Computed values

formula; case; method; remark; result
alpha-cristobalite SiO2 (101) surface carrying 4.9 × 10¹⁴ single silanols/cm²; "band of the bend of OH bonded to Si (mixed with the bend of OH bonded to Ge; the highest in wavenumber of 3 such; one mode per cell) at the reacting site before the step Ge-O-H* + Hf(NMe2)4 → Ge-O-Hf(NMe2)3* + HNMe2 (earlier: GeCl4 binds at O-H and loses Cl as HCl, then H2O replaces the grafted group's Cl with OH, releasing HCl (three times)), cell area 1.6 nm²"; DFT-PBEsol; such values missed their lab check in r2SCAN+rVV10; harmonic wavenumber 1061 cm-1
hydroxylated α-Al2O3(0001) surface with 15.3 bridging OH groups per nm²; "band of the rock of CH3 bonded to Si (the highest in wavenumber of 3 such; one mode per cell) at the reacting site after the step O-H* + O-SiMe2(NMe2)* → (O)2SiMe2* + HNMe2 (earlier: SiMe2(NMe2)2 binds at O-H and loses NMe2 as HNMe2), cell area 1.4 nm²"; rev-vdW-DF2; "such values missed their lab check in r2SCAN+rVV10; the product may have lower forms"; harmonic wavenumber 836 cm-1
Si(111), with one OH on each top Si atom; "band of the torsion of OH bonded to Si (mixed with the motion of the slab's own bonds; 5 modes per cell) at the reacting site before the step O-H* + HfCl4 → O-HfCl3* + HCl, 1.2 nm² cell"; DFT-PBEsol; "an idealized termination; less sure, as it couples to atoms that were held"; harmonic wavenumber (intensity-weighted mean) 315 cm-1
β-Si3N4(0001) functionalized with NH2 at 6.0/nm² and NH at 6.0/nm²; band of the scissor of CH2 bonded to two C (one mode per cell) at the reacting site after the step N-H* + Ru(EtCp)(dmpd) → N-Ru(EtCp)* + Hdmpd (dmpd = 2,4-dimethylpentadienyl), cell area 1.5 nm²; DFT-PBEsol; "such values missed their lab check in r2SCAN+rVV10; the product may have lower forms"; harmonic wavenumber 1392 cm-1
amorphous InGaZnO4 slab bearing 6.9 OH per square nanometer of surface; gain peak (mostly the O-H stretch of hydrogen-bonded OH bonded to two Zn) in the infrared difference spectrum (after less before, reacting groups only, field normal to the surface, 20 cm-1 line width) of the step O-HfCl3* + H2O → O-HfCl2(OH)* + HCl (earlier: HfCl4 binds at O-H and loses Cl as HCl), cell area 1.2 nm²; r²SCAN+rVV10; "such values missed their lab check in r2SCAN+rVV10; one small patch, and a learned potential made the glass; other bonds also changed, which the equation doesn't show; the product may have lower forms"; harmonic wavenumber 3562 cm-1
pristine Mo(110); "gain peak (mostly the C-O stretch of O bonded to C and two Mo; the 3rd highest in wavenumber of 3 such) in the infrared difference spectrum (after less before, reacting groups only, field normal to the surface, 20 cm-1 line width) of the step Ru(dmbd)(CO)3 → Ru(dmbd)(CO)2* + CO* (dmbd = 2,3-dimethylbutadiene), cell area 1.1 nm²"; r²SCAN+rVV10; "such values missed their lab check in r2SCAN+rVV10; the product may have lower forms"; harmonic wavenumber 1111 cm-1
hydroxylated hexagonal La2O3(0001), with 10.0 OH per nm²; "band of the O-H stretch of weakly hydrogen-bonded OH bonded to two La (mixed with the O-H stretch of OH bonded to three La; one mode per cell), 1.2 nm² cell"; r²SCAN+rVV10; "such values missed their lab check in r2SCAN+rVV10; one of several forms of this termination"; "harmonic wavenumber 3797 cm-1; harmonic wavenumber with D in place of H 2763 cm-1"
hydroxylated m-HfO2(-111) surface (OH coverage: 2.3 nm⁻² terminal, 2.3 nm⁻² bridging); band of the antisymmetric Hf-O stretch of O bonded to three Hf and Mo (one mode per cell) at the reacting site after the step O-MoO2Cl* + H2O → O-MoO2(OH)* + HCl (earlier: MoO2Cl2 binds at O-H and loses Cl as HCl), cell area 1.3 nm²; rev-vdW-DF2; "such values missed their lab check in r2SCAN+rVV10; the product may have lower forms; less sure, as it couples to atoms that were held"; harmonic wavenumber 568 cm-1